Calculated properties

Calculations on IrBiSe in P2_13, No. 198 (-0.8% [111] uniaxial strain) with GLLB-SC yield a calculated band gap of 0.72 eV.
With DFT-PBEsol, we obtain for PbSn4Se5 in I4/m, No. 87 a calculated band gap of 0.00 eV.